Formula & Symmetry & Case & Theory & Remark & Transition level above valence band (-1/-2) [eV] & Transition level below conduction band (-1/-2) [eV] \\
\hline
Cu4Zr7S16 & No. 160 & Cu-on-Zr antisite defect (Cu_Zr), site 9b, x/a = 0.17, y/b = 0.83, z/c = 0.89 & DFT-HSE06 & further charges may be stable & 0.77 & 0.32 \\